Simulation summary

isolated neutral P–Cu atom pair, lowest state found, head-on (180° c.m. scattering), c.m. energies
functional: scalar-relativistic PBE0
remark: not checked against measurements
distance of closest approach (at 1000 eV): 0.4702 Å
distance of closest approach (at 3000 eV): 0.3153 Å

a-Si$_{3}$N$_{4}$ slab terminated by NH$_{2}$ (4.3 nm⁻²) and NH (4.3 nm⁻²), reaction N-H* + Ru(C6H6)(chd) → N-Ru(C6H6)(chd·H)* (Ru(C6H6)(chd) = (benzene)(1,3-cyclohexadiene)ruthenium) at a full inhibitor layer of acetylacetone (enol) (bound by Hacac + NH2* → C5H7O2* + NH3; 3.4 per nm²), 1.16 nm² supercell, gas pressure 10 Pa
functional: transition-state theory on r2SCAN+rVV10
remark: not checked against measurements; from a constrained structure, not a true saddle; its edge-sharing tetrahedra may be unusually reactive; one patch of a glass that a learned potential made; the final products' energy is unknown; the slab has a lower form; with estimated vibrations
log10 of the net rate per site in s⁻¹, ignoring competing reactions (150 °C): -66.0
log10 of the net rate per site in s⁻¹, ignoring competing reactions (250 °C): -53.5
log10 of the net rate per site in s⁻¹, ignoring competing reactions (350 °C): -45.1